Q: What does r2SCAN give for Al10 Ru2 Sr1 [No. 63]?
A: The absorption of a small sphere in water (400 to 700 nm) is 9.5 μm²/μm³ and the absorption of a small sphere in water (700 to 1350 nm) is 4.0 μm²/μm³.

Task: estimate the r2SCAN result for Y3Mg2Ir3Zn [Amm2].
Answer: absorption of a small sphere in water (400 to 700 nm) 14 μm²/μm³ and absorption of a small sphere in water (700 to 1350 nm) 4.1 μm²/μm³

Q: What does r2SCAN give for Ca2HfTaAs4 [P2/m]?
A: The absorption of a small sphere in water (400 to 700 nm) is 15 μm²/μm³ and the absorption of a small sphere in water (700 to 1350 nm) is 6.9 μm²/μm³.

Q: What does r2SCAN give for Mo2 Pd1 Rh9 [No. 123]?
A: The absorption of a small sphere in water (400 to 700 nm) is 6.3 μm²/μm³ and the absorption of a small sphere in water (700 to 1350 nm) is 1.8 μm²/μm³.

Task: estimate the r2SCAN result for Mg7 Ru1 Y3 [No. 194].
Answer: absorption of a small sphere in water (400 to 700 nm) 20 μm²/μm³ and absorption of a small sphere in water (700 to 1350 nm) 3.7 μm²/μm³

Task: estimate the r2SCAN result for In6 La2 Rh1 Sn2 [No. 123].
Answer: absorption of a small sphere in water (400 to 700 nm) 16 μm²/μm³ and absorption of a small sphere in water (700 to 1350 nm) 4.0 μm²/μm³

Q: What does r2SCAN give for Ba3Pd7Sn2 [R-3m]?
A: The absorption of a small sphere in water (400 to 700 nm) is 19 μm²/μm³ and the absorption of a small sphere in water (700 to 1350 nm) is 6.1 μm²/μm³.

Task: estimate the r2SCAN result for Mg5RhPd4 [P4/mmm].
Answer: absorption of a small sphere in water (400 to 700 nm) 27 μm²/μm³ and absorption of a small sphere in water (700 to 1350 nm) 4.1 μm²/μm³

Task: estimate the r2SCAN result for Cu1 Ge2 In3 La3 [No. 189].
Answer: absorption of a small sphere in water (400 to 700 nm) 13 μm²/μm³ and absorption of a small sphere in water (700 to 1350 nm) 4.3 μm²/μm³

Q: What does r2SCAN give for Au3 Mg1 Sn4 Sr2 [No. 115]?
A: The absorption of a small sphere in water (400 to 700 nm) is 17 μm²/μm³ and the absorption of a small sphere in water (700 to 1350 nm) is 8.0 μm²/μm³.

Task: estimate the r2SCAN+U+rVV10 result for Ag1 Cl6 Cu2 K2 [No. 12].
Answer: absorption of a small sphere in water (400 to 700 nm) 4.9 μm²/μm³ and absorption of a small sphere in water (700 to 1350 nm) 7.9 μm²/μm³

Task: estimate the r2SCAN result for Au1 Sc2 Se1 [No. 166].
Answer: absorption of a small sphere in water (400 to 700 nm) 25 μm²/μm³ and absorption of a small sphere in water (700 to 1350 nm) 8.5 μm²/μm³

Q: What does r2SCAN+rVV10 give for Ba5 La3 S8 [No. 166]?
A: The absorption of a small sphere in water (400 to 700 nm) is 5.0 μm²/μm³ and the absorption of a small sphere in water (700 to 1350 nm) is 32 μm²/μm³.

Q: What does r2SCAN give for Fr1 Pb1 Sn1 [No. 129]?
A: The absorption of a small sphere in water (400 to 700 nm) is 13 μm²/μm³ and the absorption of a small sphere in water (700 to 1350 nm) is 9.4 μm²/μm³.

Q: What does r2SCAN give for Si1 Ta2 V3 [No. 166]?
A: The absorption of a small sphere in water (400 to 700 nm) is 12 μm²/μm³ and the absorption of a small sphere in water (700 to 1350 nm) is 4.6 μm²/μm³.

Task: estimate the r2SCAN result for Ta3RuAl2C [Fd-3m].
Answer: absorption of a small sphere in water (400 to 700 nm) 14 μm²/μm³ and absorption of a small sphere in water (700 to 1350 nm) 5.1 μm²/μm³

Task: estimate the r2SCAN result for As1 Ni1 Zr2 [No. 11].
Answer: absorption of a small sphere in water (400 to 700 nm) 14 μm²/μm³ and absorption of a small sphere in water (700 to 1350 nm) 6.7 μm²/μm³

Q: What does r2SCAN give for Ca2 Cu2 Y1 [No. 127]?
A: The absorption of a small sphere in water (400 to 700 nm) is 30 μm²/μm³ and the absorption of a small sphere in water (700 to 1350 nm) is 5.8 μm²/μm³.

Q: What does r2SCAN give for RhCuZn2 [P4/mmm]?
A: The absorption of a small sphere in water (400 to 700 nm) is 17 μm²/μm³ and the absorption of a small sphere in water (700 to 1350 nm) is 6.7 μm²/μm³.

Q: What does r2SCAN give for Cu1 Ga1 Zn3 [No. 63]?
A: The absorption of a small sphere in water (400 to 700 nm) is 6.9 μm²/μm³ and the absorption of a small sphere in water (700 to 1350 nm) is 3.1 μm²/μm³.

Q: What does r2SCAN give for Y2Pt3CuSn4 [P-4m2]?
A: The absorption of a small sphere in water (400 to 700 nm) is 19 μm²/μm³ and the absorption of a small sphere in water (700 to 1350 nm) is 7.7 μm²/μm³.

Task: estimate the r2SCAN+rVV10 result for As1 K1 Se3 Tl1 [No. 59].
Answer: absorption of a small sphere in water (400 to 700 nm) 6.9 μm²/μm³ and absorption of a small sphere in water (700 to 1350 nm) 11 μm²/μm³

Task: estimate the r2SCAN result for Ag2 Au8 In3 [No. 12].
Answer: absorption of a small sphere in water (400 to 700 nm) 20 μm²/μm³ and absorption of a small sphere in water (700 to 1350 nm) 2.4 μm²/μm³

Task: estimate the r2SCAN+rVV10 result for P1 Ru1 Sr1 [No. 129].
Answer: absorption of a small sphere in water (400 to 700 nm) 22 μm²/μm³ and absorption of a small sphere in water (700 to 1350 nm) 8.1 μm²/μm³

Task: estimate the r2SCAN result for Mg1 Ni1 Rh1 Zn1 [No. 216].
Answer: absorption of a small sphere in water (400 to 700 nm) 21 μm²/μm³ and absorption of a small sphere in water (700 to 1350 nm) 5.6 μm²/μm³

Task: estimate the r2SCAN result for Ir1 Pd2 Pt9 [No. 123].
Answer: absorption of a small sphere in water (400 to 700 nm) 10 μm²/μm³ and absorption of a small sphere in water (700 to 1350 nm) 1.8 μm²/μm³

Task: estimate the r2SCAN result for V4W5Mo2 [C2/m].
Answer: absorption of a small sphere in water (400 to 700 nm) 11 μm²/μm³ and absorption of a small sphere in water (700 to 1350 nm) 4.1 μm²/μm³

Q: What does r2SCAN give for Sc3CoAl3Si2 [P-62m]?
A: The absorption of a small sphere in water (400 to 700 nm) is 11 μm²/μm³ and the absorption of a small sphere in water (700 to 1350 nm) is 3.7 μm²/μm³.

Q: What does r2SCAN give for Ga1 Hf2 N1 [No. 160]?
A: The absorption of a small sphere in water (400 to 700 nm) is 14 μm²/μm³ and the absorption of a small sphere in water (700 to 1350 nm) is 5.4 μm²/μm³.

Task: estimate the r2SCAN result for As2 Au1 [No. 205].
Answer: absorption of a small sphere in water (400 to 700 nm) 12 μm²/μm³ and absorption of a small sphere in water (700 to 1350 nm) 5.7 μm²/μm³

Q: What does r2SCAN give for Bi1 Ca2 F2 [No. 139]?
A: The absorption of a small sphere in water (400 to 700 nm) is 40 μm²/μm³ and the absorption of a small sphere in water (700 to 1350 nm) is 1.5 μm²/μm³.

Task: estimate the r2SCAN result for Au1 Ca1 Cu1 Ga2 [No. 119].
Answer: absorption of a small sphere in water (400 to 700 nm) 32 μm²/μm³ and absorption of a small sphere in water (700 to 1350 nm) 4.4 μm²/μm³